DFT results

Task: estimate the GGA-PBEsol result for L12 Pt3Ag (space group Pm-3m) (+1.5% biaxial strain in the (110) plane) (remark: without LO-TO splitting).
Answer: top zone-centre optical mode 206 cm^-1

Task: estimate the rev-vdW-DF2 result for WSnS3Se (space group P3m1).
Answer: formation energy per atom -0.42 eV atom⁻¹